Computed values

We ran ωB97M-V//ωB97X-D3(BJ) on gaseous Y(NMe2)3 (name: tris(dimethylamido)yttrium) and found that its Y 5s component of the MO hosting the attached electron after geometry relaxation of the anion is 41 %, its Y 4d component of the MO hosting the attached electron after geometry relaxation of the anion is 19 %, its portion of the geometry-optimised anion's extra-electron orbital falling outside the shells occupied in the free atoms is 33 % and its root-mean-square orbital radius r_rms of the excess electron (relaxed anion) is 2.8 Å.